Computed values

crystal; symmetry; theory; shear modulus [GPa]; modulus of elasticity [GPa]
Sn2Te3; R-3m; r2SCAN meta-GGA; 6; 17
SrLa4Ni6In11; Cmmm, no. 65; r2SCAN meta-GGA; 42; 106
SbAsTe3; C2/m, no. 12; r2SCAN+rVV10; 19; 46
Ga2SiO5; Pnnm, no. 58; r2SCAN meta-GGA; 73; 188
YPt2In; P63/mmc, no. 194; r2SCAN meta-GGA; 41; 111
Heusler Co2TiAl; Fm-3m, no. 225; r2SCAN meta-GGA; 122; 297
Bi2O2(SO3); P1, no. 1; r2SCAN meta-GGA; 32; 79
SrHf3N4; P63/mmc, no. 194; DFT (PBEsol); 147; 358
Ba2IrAu; P21/m, no. 11; r2SCAN meta-GGA; 16; 42
In4Te2Se3; C2/m; r2SCAN+rVV10; 23; 60
Ta3Co5B2; P4/mbm; r2SCAN meta-GGA; 140; 355
YPt7Sb2; I4/mmm, no. 139; r2SCAN meta-GGA; 60; 160
Ti2Sn3; Cmce, no. 64; r2SCAN+rVV10; 54; 138
V4O7F5; P1, no. 1; r2SCAN+U; 40; 80
Zr5As2Te4; C2/m, no. 12; r2SCAN meta-GGA; 41; 105
Cu2PS4; I-42m, no. 121; r2SCAN meta-GGA; 17; 47
CaNiIn2; Cmcm, no. 63; r2SCAN+rVV10; 36; 92
α-LaB3O6; -; r2SCAN meta-GGA; 56; 147
LaPdSi2; Cmcm, no. 63; r2SCAN meta-GGA; 55; 141
Zr3SbN; Cmcm, no. 63; r2SCAN meta-GGA; 72; 186
YCu2ScTe4; P2/m, no. 10; r2SCAN+rVV10; 26; 66
Zr2TiSi2; P4/mbm, no. 127; r2SCAN meta-GGA; 99; 241
ordered GaSb0.5P0.5; I-42d, no. 122; r2SCAN meta-GGA; 45; 110
YRu2Si2; I4/mmm; r2SCAN meta-GGA; 88; 223